formula & space group & case & functional & remark & result \\
\hline
Pt2AuTe3 & P-3m1 & S substituting for Te, 1 in 18 & WC & - & D(E) averaged from about 0.4 eV below to about 0.4 eV above E$_{F}$ 0.392 states/eV per atom \\
lanthanum silver silicide (La$_{2}$AgSi$_{2}$) & P4/mbm, no. 127 & - & BEEF-vdW & - & D(E) averaged from about 0.4 eV below to about 0.4 eV above E$_{F}$ 0.605 states/eV per atom \\
ZrMo3S8 & Imm2 & - & HSE06+D3(BJ) & - & D(E) averaged from about 0.4 eV below to about 0.4 eV above E$_{F}$ 0.164 states/eV per atom \\
intermetallic Sc$_{4}$Ag$_{2}$ZnGa & R$\bar{3}$m, no. 166 & tantalum incorporated on the scandium sublattice (Ta$_\text{Sc}$) (next to 4 Ag, 3 Ga and 1 Zn), 1 of 16 replaced & DFT-HSE06 & - & D(E) averaged from about 0.4 eV below to about 0.4 eV above E$_{F}$ 0.544 states/eV per atom \\
chromium cobalt germanide (CrCo$_{2}$Ge) & Fm$\bar{3}$m, no. 225 & neutral cobalt vacancy (V$_\text{Co}$), calculated in a cell of 32 atoms & DFT-r2SCAN & - & D(E) averaged from about 0.4 eV below to about 0.4 eV above E$_{F}$ 0.607 states/eV per atom; spin polarization P close to the Fermi level 68.57 %; net magnetic moment of the simulation cell (spin only) 29.11 μ_B; largest atomic spin magnetic moment 2.343 μ_B \\
intermetallic Ta$_{13}$Cr$_{3}$ & Amm2, no. 38 & neutral chromium vacancy (V$_\text{Cr}$) (14-fold site), calculated in a cell of 32 atoms & r²SCAN+SOC & - & D(E) averaged from about 0.4 eV below to about 0.4 eV above E$_{F}$ 1.134 states/eV per atom \\
titanium tin selenide (TiSnSe$_{4}$) & P$\bar{1}$, no. 2 & hafnium incorporated on the tin sublattice (Hf$_\text{Sn}$), 1 of 4 replaced & optB88-vdW & doubtful: the cells may differ in a second way, such as a distortion that only some of them made, so their differences needn't come from the stated change & D(E) averaged from about 0.4 eV below to about 0.4 eV above E$_{F}$ 0.305 states/eV per atom \\
Au$_{4}$GeSi$_{3}$Y$_{4}$ & Cm, no. 8 & - & DFT-PBEsol & doubtful: the average over energy may be far from the value at the Fermi level itself, and can even change the other way & D(E) averaged from about 0.4 eV below to about 0.4 eV above E$_{F}$ 0.453 states/eV per atom \\
intermetallic NbRhNi & Amm2, no. 38 & titanium incorporated on the niobium sublattice (Ti$_\text{Nb}$) (next to 2 Nb, 4 Ni and 6 Rh), with 8.33% titanium & optPBE-vdW & - & D(E) averaged from about 0.4 eV below to about 0.4 eV above E$_{F}$ 0.744 states/eV per atom \\
Sc3Fe2Cu & P4/mmm & - & DFT-PBEsol & doubtful: the average over energy may be far from the value at the Fermi level itself, and can even change the other way & D(E) averaged from about 0.4 eV below to about 0.4 eV above E$_{F}$ 1.057 states/eV per atom \\
intermetallic Ba$_{8}$AuAg$_{3}$ & R$\bar{3}$m, no. 166 & - & DFT-HSE06 & - & D(E) averaged from about 0.4 eV below to about 0.4 eV above E$_{F}$ 0.885 states/eV per atom \\
tin selenide (Sn$_{5}$Se$_{7}$) & C2/m, no. 12 & bismuth incorporated on the tin sublattice (Bi$_\text{Sn}$) (site 3 of 3), with 20% bismuth & mBEEF & - & D(E) averaged from about 0.4 eV below to about 0.4 eV above E$_{F}$ 0.294 states/eV per atom \\